* amorphous-phase InGaZnO4, Ga atom (bonded to 6 O; to 5 O without the defect; 3.92 Å from the defect) at interstitial H (charge -1; as H on metal; nearest metals Ga at 1.7 Å, Zn at 1.7 Å, Ga at 3.0 Å, In at 3.3 Å and Ga at 3.4 Å): HSE06 on r²SCAN geometries (remark: such values missed their lab check; a learned potential made the glass; the structure isn't a minimum in HSE06; usually not the lowest form at this charge) nuclear quadrupole coupling constant C_Q of ⁷¹Ga -18.3 MHz
* amorphous multicomponent oxide with In, Ga and Zn cations in a mole ratio of 1:3:2, Ga atom (bonded to 5 O; 3.73 Å from the defect) at an O vacancy holding one H (charge +1; as H on metal; the missing O was bonded to 2 In, 1 Ga and 1 Zn; nearest metals In at 2.1 Å, In at 2.2 Å, Ga at 2.2 Å, Zn at 2.6 Å and Zn at 3.6 Å): DFT-r2SCAN (remark: such values missed their lab check; a learned potential made the glass) nuclear quadrupole coupling constant C_Q of ⁷¹Ga 16.8 MHz, quadrupolar asymmetry parameter η_Q 0.57